Calculated properties

| formula | space group | functional | volume per atom [Å³ per atom] |
|---|---|---|---|
| MgZr3O | Cmcm | r2SCAN meta-GGA | 18.5 |
| Bi2Ca3O | Pbam | r2SCAN+rVV10 | 26.4 |